{"formula": "YB6", "sg": "Pm-3m", "case": "+1% uniaxial strain along [111]", "xc": "mBEEF", "calculated band gap [eV]": 0.0}
{"formula": "monoclinic Zr3Ti2VNi2", "sg": "C2, no. 5", "xc": "DFT-r2SCAN", "calculated band gap [eV]": 0.0}
{"formula": "cubic CaZn", "sg": "Pm-3m, no. 221", "xc": "SevenNet-l3i5 (machine-learned potential)", "energy relative to the Cmcm structure [meV/atom]": 14.31}
{"formula": "La8W2Te4SeS", "sg": "C2/m", "case": "on the lattice of La8Sb2Te4SeS", "xc": "r²SCAN+SOC", "density of states within about 0.4 eV of the Fermi level [states/eV per atom]": 0.745}
{"formula": "orthorhombic VPdAu", "sg": "Pmmm, no. 47", "xc": "DFT-PBEsol", "density of states within about 0.2 eV of the Fermi level [states/eV per atom]": 0.759}
{"formula": "cubic BaCaTaNbO6", "sg": "F-43m, no. 216", "case": "uniaxial strain ∥ [001]: +2%", "xc": "PBEsol+DMFT", "largest lasting moment of a d shell in the paramagnet [μB]": 0.325, "largest instantaneous moment of a d shell [μB]": 1.573, "mass enhancement of the quasiparticles": 1.264}
{"formula": "Ti2Co5NiAl4", "sg": "I4/mmm", "xc": "DFT-PBEsol", "lowest optical phonon at the zone centre (negative if imaginary) [cm⁻¹]": 139.2}
{"formula": "rhombohedral Hg3ZnTe4", "sg": "R3m, no. 160", "xc": "CHGNet 0.3.0 (machine-learned potential)", "volume [Å³ per atom]": 35}